Compound  System  Method  Bond distance R(Hf–H) [Å]  Distance from Hf to its nearest bonded Cl neighbour [Å]  Maximum bond distance r_max(Hf–Cl) [Å]  Vertical position with respect to the top non-H surface atom prior to adsorption [Å]
β-Si3N4(0001) with 6.0 Si-H and 6.0 NH per nm²  Hf atom (bonded to H and 4 Cl) of intact adsorbed HfCl4, coverage 0.67 per nm²  r2SCAN+rVV10  2.27  2.31  2.35  3.3